DFT results

amorphous SiO2 with 4.1 OH per nm², tricarbonyl(trimethylenemethane)ruthenium adsorbed on a full inhibitor layer of phenylphosphonic acid (bound by PhPO3H2 + OH* → PC6H6O3* + H2O; 3.4 per nm²), 1.45 nm² cell; HSE06-D3(BJ)//r2SCAN+rVV10 (remark: not checked against measurements; one patch of a glass that a learned potential made; the slab has a lower form); molecular adsorption energy (negative if bound): -0.60 eV
amorphous HfO2 with 6.7 OH per nm², (cyclopentadienyl)tris(dimethylamido)hafnium adsorbed on a full inhibitor layer of CF3COOH (bound by CF3COOH + OH* → C2O2F3* + H2O; 4.2 per nm²), less one molecule per cell,, 1.19 nm² cell; rev-vdW-DF2//r2SCAN+rVV10 (remark: not checked against measurements; one patch of a glass that a learned potential made); molecular adsorption energy (negative if bound): -0.66 eV
amorphous RuO2 film on Ru(0001) bearing 3.8 OH/nm² (model of the native oxide on Ru), HfCl4 adsorbed on a full inhibitor layer of pyridine (bound by pyridine → pyridine*; 1.9 per nm²), less one molecule per cell,, 1.57 nm² cell; optB88-vdW//r2SCAN+rVV10 (remark: not checked against measurements; a better pose may have been missed; its electronic state is in doubt; one patch of a glass that a learned potential made); molecular adsorption energy (negative if bound): -2.56 eV
bare W(110), HfCl4 adsorbed on a full inhibitor layer of benzoic acid (bound by PhCOOH → C7H5O2* + ½ H2; 2.0 per nm²), 1.48 nm² cell; rev-vdW-DF2//r2SCAN+rVV10 (remark: not checked against measurements; the inhibitors move aside, over an unknown barrier); molecular adsorption energy (negative if bound): -0.68 eV
Al2O3 (amorphous, 7.2 surface F per nm²), tetrakis(tert-butoxo)hafnium adsorbed, 2.22 nm² cell; ωB97M-V//r2SCAN+rVV10 (remark: not checked against measurements; includes a rearrangement of the surface; one patch of a glass that a learned potential made; the slab has a lower form); molecular adsorption energy (negative if bound): -2.97 eV
amorphous Si3N4 with 4.3 NH2 and 4.3 NH per nm², carrying the product of Ru(PhEt)(Et-chd) → Ru(PhEt)* + Et-chd, H2 adsorbed, 1.16 nm² cell; HSE06-D3(BJ)//r2SCAN+rVV10 (remark: not checked against measurements; includes a rearrangement of the surface; one patch of a glass that a learned potential made; the precursor's own reaction is doubtful; the reference surface relaxed to a lower form; the slab has a lower form); molecular adsorption energy (negative if bound): -0.20 eV
O-Mo(CO)3(cht·H)*-decorated amorphous TiO2 (4.1 OH per nm²), made by O-H* + Mo(cht)(CO)3 → O-Mo(CO)3(cht·H)*, H2 adsorbed, 1.46 nm² cell; ωB97M-V//r2SCAN+rVV10 (remark: not checked against measurements; one patch of a glass that a learned potential made); molecular adsorption energy (negative if bound): -0.14 eV
clean (110) facet of Mo, H2O adsorbed on a full inhibitor layer of pyridine (bound by pyridine → C5H4N* + ½ H2; 4.6 per nm²), 1.54 nm² cell; optB88-vdW//r2SCAN+rVV10 (remark: r2SCAN+rVV10 missed its lab check on layers' densities and losses); molecular adsorption energy (negative if bound): -0.31 eV
clean (0001) facet of Ru, bis(cyclopentadienyl)cobalt adsorbed on a full inhibitor layer of aniline (bound by aniline → C6H6N* + ½ H2; 1.9 per nm²), less one molecule per cell,, 1.57 nm² cell; r2SCAN+rVV10 (remark: not checked against measurements); molecular adsorption energy (negative if bound): -1.57 eV
bare TiN(100), (dimethylamino)dimethyl(octyl)silane adsorbed, 1.78 nm² cell; optB88-vdW//r2SCAN+rVV10 (remark: not checked against measurements; crowded by its periodic images); molecular adsorption energy (negative if bound): -1.92 eV
a-WO3 surface (4.1 OH nm⁻²) representing the native oxide of tungsten, H2 adsorbed on a full inhibitor layer of acetic acid (bound by AcOH + OH* → C2H3O2* + H2O; 3.4 per nm²), 1.46 nm² cell; rev-vdW-DF2//r2SCAN+rVV10 (remark: r2SCAN+rVV10 missed its lab check on layers' densities and losses; one patch of a glass that a learned potential made; the reference surface relaxed to a lower form); molecular adsorption energy (negative if bound): -0.11 eV
Si(100)-(2×1), with one NH2 and one H on each dimer, and every NH2 on the same side of the row, MoO2Cl2 adsorbed on a full inhibitor layer of butanethiol (bound by BuSH + NH2* → C4H9S* + NH3; 3.4 per nm²), less one molecule per cell,, 1.18 nm² cell; r2SCAN+rVV10 (remark: not checked against measurements); molecular adsorption energy (negative if bound): -1.17 eV
amorphous MoO3 with 4.1 OH/nm² (model of the native oxide on Mo), MoO2Cl2 adsorbed on a full inhibitor layer of pyridine (bound by pyridine → C5H4N* + H*; 2.0 per nm²), less one molecule per cell,, 1.46 nm² cell; HSE06-D3(BJ)//r2SCAN+rVV10 (remark: not checked against measurements; a better pose may have been missed; its electronic state is in doubt; one patch of a glass that a learned potential made); molecular adsorption energy (negative if bound): -1.13 eV
bare (001) face of TiSi2 in the C54 structure (Strukturbericht notation), H2 adsorbed on a full inhibitor layer of butylphosphonic acid (bound by BuPO3H2 → PC4H10O3* + H*; 3.8 per nm²), 1.57 nm² cell; r2SCAN+rVV10 (remark: this method missed its lab check on layers' densities and losses; the slab has a lower form); molecular adsorption energy (negative if bound): -0.03 eV
bare Co(0001), H2O adsorbed on a full inhibitor layer of (dimethylamino)trimethylsilane (bound by SiMe3(NMe2) → SiC5H14N* + ½ H2; 2.0 per nm²), 1.47 nm² cell; rev-vdW-DF2//r2SCAN+rVV10 (remark: r2SCAN+rVV10 missed its lab check on layers' densities and losses); molecular adsorption energy (negative if bound): -0.40 eV
Si0.5Ge0.5(100)-(2×1):H (1 H per dimer atom), (tert-butyl)phosphine adsorbed, 1.22 nm² cell; r2SCAN+rVV10 (remark: not checked against measurements; one random arrangement of the alloy); molecular adsorption energy (negative if bound): -0.35 eV
AlN(0001), with NH2 on three in four of the top Al atoms and NH3 on the rest, carrying the product of N-H* + Mo(NMe2)4 → N-Mo(NMe2)3* + HNMe2, H2 adsorbed, 1.00 nm² cell; rev-vdW-DF2//r2SCAN+rVV10 (remark: not checked against measurements; its electronic state is in doubt; the polar slab has an unscreened field; the precursor's own reaction is doubtful; the reference surface relaxed to a lower form); molecular adsorption energy (negative if bound): -0.10 eV
clean (111) facet of Cu, tris(tert-butoxy)(hydroxy)silane adsorbed on a full inhibitor layer of butanethiol (bound by BuSH → C4H9S* + ½ H2; 6.1 per nm²), less one molecule per cell,, 1.48 nm² cell; optB88-vdW//r2SCAN+rVV10 (remark: not checked against measurements); molecular adsorption energy (negative if bound): -0.89 eV
GaN(0001) with 0.75 ML OH + 0.25 ML H2O on the surface Ga atoms, tetrakis(dimethylamido)hafnium adsorbed, 1.05 nm² cell; HSE06-D3(BJ)//r2SCAN+rVV10 (remark: not checked against measurements; a lower, reacted state exists; the polar slab has an unscreened field; the slab has a lower form); molecular adsorption energy (negative if bound): -1.00 eV